DFT results

Compound; Symmetry; Case; measured; Method; Remark; Result
α-GeSe; -; -; band gap = 1.1 eV (orthorhombic, indirect); HSE06@PBE; -; theoretical band gap 1.09 eV
(100)-oriented ordered Ge₀.₅Si₀.₅O₂ surface; Pmn2₁, #31; d_slab = 8.4 Å; -; HSE06@PBE; -; ionization potential 8.29 eV
C49-TiSi₂; -; (010) biaxial strain, ε_∥ = +1.5%; -; r2SCAN meta-GGA; -; density of states within about 0.4 eV of the Fermi level 0.278 states/eV per atom
(110)-oriented ordered Ta₀.₅Nb₀.₅C surface; P4/mmm, #123; d_slab = 8.9 Å; -; GGA-PBEsol; -; work function 3.56 eV
ordered AlP₀.₂As₀.₈; R3m, #160; sulfur substitutional on phosphorus, site fraction 1/4; -; LAK; doubtful: the moment doesn't fit the electron count, so bands are partly filled on this k-mesh; "theoretical widest gap near the Fermi level 1.604 eV; theoretical gap between filled and empty levels 0.000 eV"
TaTiCN; P4/mmm, #123; neutral tantalum vacancy, 32-atom supercell; -; GGA-PBE; -; density of states within about 0.4 eV of the Fermi level 0.348 states/eV per atom
Si₇CGe₆; Cm, #8; gallium substitutional on silicon (site 3 of 7), 14.3% Ga-doped; -; LAK; -; density of states within about 0.4 eV of the Fermi level 0.132 states/eV per atom
(112̄0)-oriented NiAs-type CrTe surface; -; d_slab = 4.0 Å; -; HSE06 hybrid DFT; -; net magnetic moment 2.00 μB per atom
In₃Ga₂P₃As₂; Cm, #8; neutral antisite phosphorus on the arsenic sublattice (site 1 of 2), 30-atom cell, μ_i = μ_i(pure element); -; GGA-PBE; -; formation energy -0.10 eV
PtSnSe; P213; (001) surface, 9.5 Å film; -; GGA-PBE; -; surface energy 0.72 J/m²
TiNbN₂; P6̄m2, #187; -; -; GGA-PBE; -; "density of states within about 0.2 eV of the Fermi level 0.616 states/eV per atom; mean Fermi velocity 2.420 10⁵ m/s"
NaAlO2; Pna21; (010) surface, 3.5 Å film; -; GGA-PBE; -; "mean distance to the nearest neighbour 1.843 Å; distance between the film's outermost nuclei 2.142 Å; shortest distance between two atoms 1.680 Å"
L12 La3In; Pm-3m; (111) surface, 11.7 Å film; -; GGA-PBE; -; surface energy 0.73 J/m²
CrSe; P63/mmc; -; -; GGA-PBE; not the ground state; net magnetic moment 1.78 μB per atom
TaNbW₂Se₈; Pmm2, #25; bismuth substitutional on selenium (site 3 of 4), site fraction 1/16; -; r²SCAN+D3(BJ); -; "lattice constant a 3.344 Å; lattice constant b 13.39 Å; lattice constant c 5.776 Å; mean distance from the doped site to its 3 nearest neighbours 3.003 Å; change in volume per atom 1.093 %"
Ga2PAs; Cm; Sn substituting for Ga (site 5 of 6), 16.7% Sn; -; r2SCAN meta-GGA; -; "lattice constant a 13.62 Å; lattice constant b 3.945 Å; lattice constant c 11.00 Å; mean distance from the doped site to its 4 nearest neighbours 2.617 Å; change in volume per atom 5.229 %"